DFT results

DFT-r2SCAN predicts that KPtGe2 [Cmcm] has a shear modulus of 25 GPa and an E-modulus of 66 GPa.